Relaxed structures from a DFT study of these cases:
- a layer of atomic N on the Ni/Si-terminated NiSi(010) surface; axes b < a < c, 10.4 N atoms/nm²
- subsurface interstitial N under the Ni/Si-terminated NiSi(010) surface; axes b < a < c
- inward diffusion of N at the Ni/Si-terminated NiSi(010) surface; axes b < a < c
- outward diffusion of N at the Ni/Si-terminated NiSi(010) surface; axes b < a < c
- the transition state for diffusion of N into the Ni/Si-terminated NiSi(010) surface; axes b < a < c

They can include metastable forms, forms that only their symmetry keeps from distorting, and reference structures, such as a clean host or a free molecule. Many lattices were held, and may come from another functional. Learned potentials proposed many of the starting structures, and made any amorphous part.

A slab (6 N, 28 Ni and 28 Si atoms), relaxed in rev-vdW-DF2 with the first 16 atoms held:
62
Lattice="7.6088 0 0 -0.6272 7.5829 0 0 0 23.6" pbc="T T F"
Ni 6.301 1.15 5.5
Ni 0.941 2.583 5.5
Si 3.208 2.787 5.5
Si 6.317 3.427 5.5
Ni 2.183 4.942 5.5
Ni 4.431 6.374 5.5
Si 6.699 6.578 5.5
Si 2.199 7.218 5.5
Si 4.782 0.365 7.181
Si 0.283 1.005 7.181
Ni 2.55 1.209 7.181
Ni 4.799 2.641 7.181
Si 0.664 4.156 7.181
Si 3.774 4.796 7.181
Ni 6.041 5 7.181
Ni 0.681 6.433 7.181
Si 6.327 3.356 8.797
Si 6.699 6.596 8.847
Si 2.22 7.225 8.835
Ni 6.274 1.117 8.907
Ni 0.949 2.554 8.862
Si 3.213 2.779 8.86
Ni 2.168 4.939 8.851
Ni 4.413 6.375 8.891
Ni 6.063 4.919 10.316
Si 0.686 4.155 10.527
Si 3.72 4.808 10.54
Ni 0.73 6.472 10.515
Si 4.768 0.326 10.624
Si 0.276 1.037 10.564
Ni 2.556 1.208 10.552
Ni 4.751 2.645 10.624
Si 3.105 2.769 12.24
Si 6.266 3.511 12.244
Ni 6.312 1.113 12.265
Ni 0.823 2.693 12.336
Ni 2.117 4.945 12.291
N 5.948 5.341 12.289
Si 6.948 6.765 12.301
Si 2.152 7.265 12.336
Ni 4.296 6.357 12.407
Ni 4.794 2.577 13.728
Si 3.695 4.612 13.937
Ni 2.535 1.291 13.979
Si 4.733 0.317 14.076
Si 0.19 1.111 14.064
Si 0.655 4.265 14.075
Ni 0.683 6.59 14.063
Ni 6.013 5.085 14.176
N 3.225 4.399 15.632
Ni 6.216 1.144 15.672
Ni 0.874 2.699 15.676
Ni 4.059 6.295 15.741
Si 3.82 2.79 15.889
Si 2.77 0.001 16.007
Ni 1.618 5.143 16.029
Si 6.742 6.877 15.963
N 5.888 5.387 16.146
N 2.537 1.712 16.228
Si 6.566 3.771 16.181
N 0.74 6.721 16.539
N 5.355 2.628 16.595

A slab (6 N, 28 Ni and 28 Si atoms), relaxed in rev-vdW-DF2 with the first 16 atoms held:
62
Lattice="7.6088 0 0 -0.6272 7.5829 0 0 0 23.6" pbc="T T F"
Ni 6.301 1.15 5.5
Ni 0.941 2.583 5.5
Si 3.208 2.787 5.5
Si 6.317 3.427 5.5
Ni 2.183 4.942 5.5
Ni 4.431 6.374 5.5
Si 6.699 6.578 5.5
Si 2.199 7.218 5.5
Si 4.782 0.365 7.181
Si 0.283 1.005 7.181
Ni 2.55 1.209 7.181
Ni 4.799 2.641 7.181
Si 0.664 4.156 7.181
Si 3.774 4.796 7.181
Ni 6.041 5 7.181
Ni 0.681 6.433 7.181
Si 3.167 2.808 8.82
Si 6.325 3.426 8.84
Ni 4.441 6.341 8.839
Si 2.2 7.206 8.828
Ni 6.318 1.141 8.908
Ni 0.912 2.574 8.892
Ni 2.162 4.929 8.854
Si 6.702 6.602 8.862
Si 4.704 0.33 10.409
Ni 4.775 2.694 10.437
Ni 2.552 1.211 10.54
Si 3.75 4.8 10.546
Ni 6.043 5.012 10.524
Ni 0.72 6.414 10.493
Si 0.291 1.019 10.62
Si 0.656 4.159 10.559
N 7.145 0.536 12.196
Ni 1.088 2.695 12.206
Ni 5.351 1.205 12.332
Si 3.342 2.799 12.285
Si 6.31 3.372 12.271
Ni 2.204 4.93 12.283
Ni 4.315 6.294 12.279
Si 6.751 6.336 12.255
Si 2.161 7.209 12.255
Si 0.268 0.998 13.795
Ni 2.609 1.204 13.874
Si 0.605 4.109 13.901
Ni 6.032 5.041 13.926
Si 3.69 4.791 14.028
Ni 0.723 6.445 13.952
Ni 4.815 2.748 14.056
Si 4.681 0.135 14.173
Ni 6.272 1.095 15.476
Ni 0.832 2.422 15.456
N 3.121 4.622 15.76
Si 6.827 6.88 15.815
Ni 4.159 6.362 15.907
Si 2.869 0.034 16.023
Si 3.644 2.977 15.988
Si 6.593 3.855 15.979
Ni 1.185 4.719 15.976
N 5.888 5.459 16.078
N 5.332 2.667 16.203
N 0.87 6.597 16.246
N 2.513 1.727 16.257

A slab (6 N, 28 Ni and 28 Si atoms), relaxed in rev-vdW-DF2 with the first 16 atoms held:
62
Lattice="7.6088 0 0 -0.6272 7.5829 0 0 0 23.6" pbc="T T F"
Ni 6.301 1.15 5.5
Ni 0.941 2.583 5.5
Si 3.208 2.787 5.5
Si 6.317 3.427 5.5
Ni 2.183 4.942 5.5
Ni 4.431 6.374 5.5
Si 6.699 6.578 5.5
Si 2.199 7.218 5.5
Si 4.782 0.365 7.181
Si 0.283 1.005 7.181
Ni 2.55 1.209 7.181
Ni 4.799 2.641 7.181
Si 0.664 4.156 7.181
Si 3.774 4.796 7.181
Ni 6.041 5 7.181
Ni 0.681 6.433 7.181
Si 6.3 3.411 8.838
Si 6.685 6.585 8.829
Si 2.227 7.205 8.835
Ni 6.279 1.144 8.879
Ni 0.932 2.562 8.858
Si 3.213 2.786 8.861
Ni 2.181 4.927 8.915
Ni 4.436 6.361 8.854
Si 0.273 0.97 10.53
Ni 2.574 1.198 10.506
Si 0.585 4.153 10.479
Si 3.828 4.784 10.521
Ni 6.05 4.993 10.527
Ni 0.652 6.478 10.476
Si 4.803 0.297 10.584
Ni 4.801 2.632 10.589
Ni 2.089 5.141 11.89
Ni 0.942 2.503 12.105
Ni 6.322 1.049 12.237
Si 6.407 3.369 12.229
Si 6.707 6.538 12.236
Si 3.339 2.379 12.331
Ni 4.41 6.297 12.327
Si 2.187 7.296 12.296
N 2.427 3.747 13.125
Ni 0.656 6.432 13.848
Ni 4.999 2.449 13.869
Si 3.871 4.544 13.911
Ni 6.147 4.894 13.863
Si 0.25 1.001 14
Si 0.815 4.113 13.97
Si 4.879 0.148 14.088
Ni 2.673 1.08 14.122
Ni 0.908 2.586 15.635
N 3.323 4.387 15.625
Ni 6.309 1 15.691
Si 6.914 6.738 15.832
Si 3.831 2.744 15.883
Ni 1.668 5.095 15.908
Ni 4.147 6.236 15.858
Si 6.583 3.678 15.971
N 5.97 5.309 15.979
N 2.57 1.629 16.228
Si 2.233 7.485 16.19
N 5.409 2.525 16.488
N 0.813 6.619 16.643

A slab (6 N, 28 Ni and 28 Si atoms), relaxed in rev-vdW-DF2 with the first 16 atoms held:
62
Lattice="7.6088 0 0 -0.6272 7.5829 0 0 0 23.6" pbc="T T F"
Ni 6.301 1.15 5.5
Ni 0.941 2.583 5.5
Si 3.208 2.787 5.5
Si 6.317 3.427 5.5
Ni 2.183 4.942 5.5
Ni 4.431 6.374 5.5
Si 6.699 6.578 5.5
Si 2.199 7.218 5.5
Si 4.782 0.365 7.181
Si 0.283 1.005 7.181
Ni 2.55 1.209 7.181
Ni 4.799 2.641 7.181
Si 0.664 4.156 7.181
Si 3.774 4.796 7.181
Ni 6.041 5 7.181
Ni 0.681 6.433 7.181
Si 3.211 2.807 8.828
Si 6.327 3.414 8.836
Si 6.69 6.587 8.841
Si 2.204 7.181 8.815
Ni 6.29 1.131 8.891
Ni 0.928 2.58 8.863
Ni 2.175 4.922 8.879
Ni 4.425 6.36 8.873
Ni 2.539 1.23 10.42
Ni 4.83 2.608 10.519
Si 3.801 4.752 10.535
Ni 6.058 5.004 10.524
Si 4.758 0.333 10.573
Si 0.289 1.024 10.557
Si 0.654 4.164 10.552
Ni 0.654 6.439 10.557
Si 3.184 2.707 12.148
Si 2.13 7.283 12.088
Ni 6.364 1.067 12.248
Ni 0.901 2.66 12.249
Si 6.303 3.382 12.183
Ni 2.218 4.873 12.18
Ni 4.411 6.336 12.217
Si 6.69 6.537 12.271
Ni 4.817 2.482 13.727
Ni 2.534 1.29 13.859
Si 3.68 4.521 13.94
Ni 5.857 4.755 13.886
N -0.278 6.024 13.877
Si 4.905 0.231 14.015
Si 0.253 1.303 14
Si 0.786 4.542 13.977
Ni 2.492 6.48 14.081
Ni 0.972 2.826 15.539
Ni 6.336 0.963 15.582
Si 6.855 6.617 15.589
N 3.292 4.289 15.705
Ni 4.207 6.097 15.765
Si 3.851 2.657 15.88
Si 6.547 3.624 15.973
Si 1.956 7.578 15.964
Ni 1.749 5.175 16.055
N 5.924 5.231 16.051
N 2.52 1.681 16.269
N 5.423 2.431 16.489
N 0.659 6.657 16.555

A slab (6 N, 28 Ni and 28 Si atoms), relaxed in rev-vdW-DF2 with the first 16 atoms held:
62
Lattice="7.6088 0 0 -0.6272 7.5829 0 0 0 23.6" pbc="T T F"
Ni 6.301 1.15 5.5
Ni 0.941 2.583 5.5
Si 3.208 2.787 5.5
Si 6.317 3.427 5.5
Ni 2.183 4.942 5.5
Ni 4.431 6.374 5.5
Si 6.699 6.578 5.5
Si 2.199 7.218 5.5
Si 4.782 0.365 7.181
Si 0.283 1.005 7.181
Ni 2.55 1.209 7.181
Ni 4.799 2.641 7.181
Si 0.664 4.156 7.181
Si 3.774 4.796 7.181
Ni 6.041 5 7.181
Ni 0.681 6.433 7.181
Si 3.177 2.804 8.811
Si 6.338 3.401 8.823
Si 6.687 6.586 8.839
Si 2.215 7.212 8.83
Ni 6.301 1.126 8.894
Ni 0.924 2.568 8.874
Ni 2.173 4.934 8.88
Ni 4.421 6.372 8.87
Ni 2.532 1.237 10.496
Ni 4.787 2.621 10.455
Si 3.794 4.786 10.531
Ni 6.036 4.972 10.494
Ni 0.691 6.44 10.5
Si 4.75 0.373 10.557
Si 0.285 1.027 10.6
Si 0.662 4.148 10.566
Si 6.663 6.437 12.141
Si 3.205 2.77 12.184
Si 6.25 3.362 12.163
Ni 2.243 4.942 12.18
Ni 4.339 6.422 12.222
Si 2.135 7.283 12.21
Ni 6.356 1.034 12.283
Ni 0.891 2.675 12.328
N 7.15 5.517 13.556
Ni 4.846 2.55 13.749
Si 3.993 4.719 13.769
Ni 2.575 1.364 13.937
Si 0.247 1.114 14.039
Si 0.782 4.354 13.955
Si 4.594 0.254 14.065
Ni 0.948 6.768 14.059
Ni 5.634 6.282 14.378
N 3.219 4.56 15.393
Ni 6.195 1.079 15.578
Ni 0.756 2.849 15.582
Si 3.634 2.912 15.717
Ni 3.855 6.456 15.944
Ni 1.648 5.291 15.98
Si 2.633 0.144 16.131
N 5.28 2.708 16.125
Si 6.482 3.922 16.107
N 2.395 1.872 16.249
N 5.812 5.495 16.38
Si 6.658 6.979 16.489
N 0.716 6.77 16.759

A slab (6 N, 28 Ni and 28 Si atoms), relaxed in rev-vdW-DF2 with the first 16 atoms held:
62
Lattice="7.6088 0 0 -0.6272 7.5829 0 0 0 23.6" pbc="T T F"
Ni 6.301 1.15 5.5
Ni 0.941 2.583 5.5
Si 3.208 2.787 5.5
Si 6.317 3.427 5.5
Ni 2.183 4.942 5.5
Ni 4.431 6.374 5.5
Si 6.699 6.578 5.5
Si 2.199 7.218 5.5
Si 4.782 0.365 7.181
Si 0.283 1.005 7.181
Ni 2.55 1.209 7.181
Ni 4.799 2.641 7.181
Si 0.664 4.156 7.181
Si 3.774 4.796 7.181
Ni 6.041 5 7.181
Ni 0.681 6.433 7.181
Si 3.204 2.801 8.841
Si 6.326 3.415 8.837
Si 6.692 6.58 8.836
Si 2.199 7.2 8.83
Ni 6.289 1.138 8.882
Ni 0.933 2.574 8.875
Ni 2.172 4.931 8.869
Ni 4.422 6.362 8.875
Si 4.742 0.36 10.534
Si 0.281 0.98 10.532
Ni 2.546 1.213 10.485
Ni 4.804 2.655 10.525
Si 0.663 4.157 10.548
Si 3.775 4.773 10.544
Ni 6.055 5.001 10.51
Ni 0.674 6.438 10.549
Ni 6.257 1.173 12.139
Ni 0.937 2.538 12.178
Si 3.213 2.766 12.2
Si 6.354 3.474 12.226
Ni 2.194 4.878 12.216
Ni 4.393 6.371 12.212
Si 6.644 6.603 12.169
Si 2.205 7.237 12.168
Ni 4.828 2.643 13.766
N -0.237 6.81 13.803
Si 0.156 1.101 13.865
Ni 2.628 1.284 13.853
Si 0.673 4.071 13.945
Ni 5.974 5.015 13.853
Si 4.784 0.335 13.955
Si 3.666 4.723 13.985
Ni 1.675 6.349 14.154
Ni 0.933 2.36 15.509
Ni 6.268 1.124 15.584
Ni 4.236 6.367 15.643
Si 6.973 6.892 15.649
N 3.227 4.542 15.741
Si 3.854 2.93 15.9
N 5.979 5.503 15.915
Ni 1.276 4.665 16.033
Si 3.015 0.02 16.123
Si 6.707 3.914 16.064
N 2.668 1.72 16.194
N 0.991 6.583 16.245
N 5.488 2.72 16.364

A slab (6 N, 28 Ni and 28 Si atoms), relaxed in rev-vdW-DF2 with the first 16 atoms held:
62
Lattice="7.6088 0 0 -0.6272 7.5829 0 0 0 23.6" pbc="T T F"
Ni 6.301 1.15 5.5
Ni 0.941 2.583 5.5
Si 3.208 2.787 5.5
Si 6.317 3.427 5.5
Ni 2.183 4.942 5.5
Ni 4.431 6.374 5.5
Si 6.699 6.578 5.5
Si 2.199 7.218 5.5
Si 4.782 0.365 7.181
Si 0.283 1.005 7.181
Ni 2.55 1.209 7.181
Ni 4.799 2.641 7.181
Si 0.664 4.156 7.181
Si 3.774 4.796 7.181
Ni 6.041 5 7.181
Ni 0.681 6.433 7.181
Si 6.321 3.392 8.822
Si 6.7 6.599 8.823
Si 2.206 7.213 8.842
Ni 6.296 1.132 8.892
Ni 0.933 2.564 8.87
Si 3.196 2.785 8.853
Ni 2.167 4.925 8.877
Ni 4.419 6.373 8.856
Ni 6.028 5.032 10.426
Si 4.758 0.363 10.544
Si 0.329 0.97 10.541
Si 3.769 4.813 10.529
Ni 0.711 6.395 10.508
Ni 2.572 1.199 10.565
Ni 4.759 2.649 10.571
Si 0.649 4.113 10.57
Ni 6.334 1.069 12.119
Si 6.269 3.482 12.072
Ni 0.943 2.565 12.25
Ni 2.229 4.842 12.244
Si 6.687 6.519 12.161
Ni 4.368 6.454 12.262
Si 2.123 7.153 12.256
Si 3.261 2.648 12.361
Si 3.856 4.822 13.8
Ni 0.623 6.381 13.85
Ni 2.278 1.025 13.949
N 4.009 1.969 13.92
Ni 6.068 5.08 13.852
Si 4.928 0.402 14
Si 0.098 0.788 14.028
Si 0.686 4.127 13.979
Ni 6.53 2.662 14.065
N 3.32 4.236 15.35
Si 3.774 2.6 15.635
Ni 0.823 2.567 15.69
Ni 4.111 6.318 15.655
Ni 6.271 0.918 15.832
Ni 1.767 5.054 15.823
Si 6.871 6.651 15.937
Si 2.122 7.461 15.966
N 2.469 1.59 16.149
Si 6.451 3.655 16.128
N 5.869 5.284 16.097
N 5.269 2.448 16.451
N 0.834 6.494 16.597

A slab (6 N, 28 Ni and 28 Si atoms), relaxed in rev-vdW-DF2 with the first 16 atoms held:
62
Lattice="7.6088 0 0 -0.6272 7.5829 0 0 0 23.6" pbc="T T F"
Ni 6.301 1.15 5.5
Ni 0.941 2.583 5.5
Si 3.208 2.787 5.5
Si 6.317 3.427 5.5
Ni 2.183 4.942 5.5
Ni 4.431 6.374 5.5
Si 6.699 6.578 5.5
Si 2.199 7.218 5.5
Si 4.782 0.365 7.181
Si 0.283 1.005 7.181
Ni 2.55 1.209 7.181
Ni 4.799 2.641 7.181
Si 0.664 4.156 7.181
Si 3.774 4.796 7.181
Ni 6.041 5 7.181
Ni 0.681 6.433 7.181
Si 3.18 2.783 8.845
Si 6.33 3.414 8.83
Si 6.679 6.59 8.819
Si 2.217 7.216 8.843
Ni 6.289 1.135 8.877
Ni 0.921 2.563 8.885
Ni 2.167 4.93 8.854
Ni 4.42 6.373 8.872
Ni 4.793 2.64 10.493
Si 3.757 4.823 10.53
Ni 6.035 5.017 10.497
Ni 0.692 6.414 10.459
Si 4.801 0.338 10.598
Si 0.285 0.966 10.558
Ni 2.559 1.178 10.562
Si 0.654 4.147 10.568
Si 6.213 3.419 12.145
Ni 6.318 1.045 12.218
Ni 0.896 2.588 12.192
Si 3.235 2.812 12.16
Si 6.752 6.534 12.2
Si 2.219 7.135 12.179
Ni 2.219 4.892 12.26
Ni 4.427 6.364 12.332
Ni 2.455 1.263 13.53
Si 4.02 4.468 13.786
Ni 0.721 6.428 13.822
Ni 6.172 5.073 13.884
Si 0.33 0.892 14.017
Si 0.752 4.101 13.991
Si 5.287 0.111 14.218
Ni 6.614 2.637 14.155
N 3.898 1.067 14.729
N 3.613 3.998 15.424
Ni 2.109 4.993 15.574
Ni 1.104 2.524 15.798
Ni 4.406 5.976 15.776
Ni 6.599 0.896 15.94
Si 7.057 6.614 15.884
Si 3.935 2.4 16.006
N 1.157 6.527 15.972
Si 3.102 0.04 16.08
Si 6.728 3.591 16.239
N 6.178 5.218 16.3
N 5.568 2.381 16.577
N 2.617 1.593 16.787

A slab (6 N, 28 Ni and 28 Si atoms), relaxed in rev-vdW-DF2 with the first 16 atoms held:
62
Lattice="7.6088 0 0 -0.6272 7.5829 0 0 0 23.6" pbc="T T F"
Ni 6.301 1.15 5.5
Ni 0.941 2.583 5.5
Si 3.208 2.787 5.5
Si 6.317 3.427 5.5
Ni 2.183 4.942 5.5
Ni 4.431 6.374 5.5
Si 6.699 6.578 5.5
Si 2.199 7.218 5.5
Si 4.782 0.365 7.181
Si 0.283 1.005 7.181
Ni 2.55 1.209 7.181
Ni 4.799 2.641 7.181
Si 0.664 4.156 7.181
Si 3.774 4.796 7.181
Ni 6.041 5 7.181
Ni 0.681 6.433 7.181
Ni 0.946 2.567 8.848
Si 6.652 6.581 8.812
Si 2.207 7.205 8.841
Ni 6.269 1.149 8.87
Si 3.234 2.807 8.858
Si 6.3 3.418 8.852
Ni 2.188 4.921 8.898
Ni 4.408 6.355 8.888
Ni 0.61 6.445 10.383
Si 0.276 1.013 10.51
Ni 2.574 1.241 10.49
Si 0.644 4.104 10.518
Si 4.792 0.346 10.569
Ni 4.813 2.653 10.613
Si 3.758 4.797 10.603
Ni 6.043 4.985 10.566
Ni 0.936 2.526 12.223
Ni 6.374 1.072 12.254
Si 3.206 2.757 12.281
Si 6.364 3.442 12.277
Ni 2.156 4.826 12.347
Ni 4.373 6.373 12.314
Si 6.738 6.502 12.301
Si 2.319 7.509 12.326
N 0.995 6.37 12.369
Ni 4.868 2.6 13.824
Ni 6.098 4.998 13.944
Si 0.208 1.052 14.015
Si 0.599 3.971 14.037
Si 3.788 4.708 13.969
Si 4.818 0.297 14.06
Ni 2.628 1.321 14.052
Ni 0.729 6.541 14.236
Ni 6.243 1.136 15.681
Ni 0.88 2.384 15.664
N 3.215 4.585 15.676
Ni 4.229 6.384 15.78
Si 3.819 2.958 15.917
Si 2.984 0.01 16.049
Ni 1.278 4.69 16.036
Si 6.842 6.95 16.028
N 5.939 5.494 16.081
N 2.648 1.723 16.238
Si 6.682 3.91 16.166
N 0.929 6.597 16.254
N 5.439 2.73 16.435

A slab (6 N, 28 Ni and 28 Si atoms), relaxed in rev-vdW-DF2 with the first 16 atoms held:
62
Lattice="7.6088 0 0 -0.6272 7.5829 0 0 0 23.6" pbc="T T F"
Ni 6.301 1.15 5.5
Ni 0.941 2.583 5.5
Si 3.208 2.787 5.5
Si 6.317 3.427 5.5
Ni 2.183 4.942 5.5
Ni 4.431 6.374 5.5
Si 6.699 6.578 5.5
Si 2.199 7.218 5.5
Si 4.782 0.365 7.181
Si 0.283 1.005 7.181
Ni 2.55 1.209 7.181
Ni 4.799 2.641 7.181
Si 0.664 4.156 7.181
Si 3.774 4.796 7.181
Ni 6.041 5 7.181
Ni 0.681 6.433 7.181
Si 3.195 2.805 8.828
Si 6.314 3.393 8.826
Si 6.686 6.577 8.834
Si 2.231 7.219 8.822
Ni 6.29 1.123 8.889
Ni 0.928 2.57 8.874
Ni 2.18 4.935 8.872
Ni 4.416 6.367 8.888
Si 0.295 0.969 10.541
Ni 2.556 1.238 10.502
Ni 4.773 2.636 10.53
Si 0.632 4.167 10.522
Ni 6.011 4.969 10.482
Ni 0.726 6.456 10.461
Si 4.769 0.359 10.578
Si 3.74 4.805 10.578
Si 6.717 6.44 12.123
Ni 0.924 2.578 12.164
Si 3.183 2.805 12.216
Si 6.302 3.326 12.158
Ni 2.13 5.011 12.243
Ni 6.39 1.004 12.286
Ni 4.398 6.384 12.275
Si 2.209 7.37 12.275
N 0.13 5.612 13.304
Ni 4.834 2.641 13.78
Ni 5.97 4.856 13.824
Si 0.36 1.066 13.948
Si 0.629 4.006 13.937
Si 3.73 4.764 13.918
Si 4.811 0.332 14.012
Ni 2.72 1.415 13.98
Ni 1.145 6.835 14.263
Ni 6.336 1.174 15.565
Ni 0.928 2.468 15.61
N 3.252 4.681 15.648
Ni 4.294 6.481 15.764
Si 3.837 3.033 15.872
N 6.027 5.574 15.894
Si 6.708 3.967 16.019
Ni 1.329 4.767 15.97
Si 6.964 7.011 16
Si 3.024 0.117 16.109
N 2.671 1.835 16.268
N 5.481 2.778 16.306
N 1.005 6.67 16.415
